Calculated properties

bare (0001)-oriented ruthenium surface, surface Ru atom (bonded to H and 9 Ru; level with the adsorbate-free surface's top heavy atom; one of 3 alike) beside reacted HBr (split into Br (on Ru) and H (on Ru)), coverage 0.99 per nm² | PBEsol ΔSCF on r²SCAN+rVV10 geometries (remark: other products may be lower) | Ru 3d5/2 core-electron binding energy (CEBE) from EF on a scale anchored to one measured line 279.70 eV | Ru 3d5/2 chemical shift referenced to the substrate's own Ru 3d5/2 line -0.29 eV